[DFT-r2SCAN] InP [F-43m, no. 216], periodically ordered alloy containing 1 Bi_P per 8 P lattice sites, neutral In8P7Bi cell of symmetry F-43m, in shear on (111) along [11-2], other stresses relaxed: interatomic distance of the most elongated In-Bi neighbor pair at 31.5% applied shear strain = 2.899 Å, interatomic distance of the most elongated In-Bi neighbor pair at 35% applied shear strain = 2.938 Å, interatomic distance of the most elongated In-Bi neighbor pair at 38.5% applied shear strain = 2.974 Å, interatomic distance of the most elongated In-Bi neighbor pair at 42% applied shear strain = 3.009 Å